crystal; space group; system; theory; remark; result
Nb2CN; P-6m2, #187; neutral N-on-C antisite, 32-atom supercell; SOGGA; -; electronic DOS in a window of about ±0.4 eV centered on the Fermi energy 0.381 states/eV per atom
MgYAg6; C2/m; -; r2SCAN+SOC; -; electronic DOS in a window of about ±0.4 eV centered on the Fermi energy 0.365 states/eV per atom
Mo2Ru4CuAl; R-3m, #166; neutral Mo monovacancy, 32-atom supercell; HSE12; -; electronic DOS in a window of about ±0.4 eV centered on the Fermi energy 0.315 states/eV per atom
Tl2CdGeS4; I-42m; (100) surface, 11.5 Å film; LAK; doubtful: it includes the strain energy of another functional's geometry; γ_surf 0.23 J m-2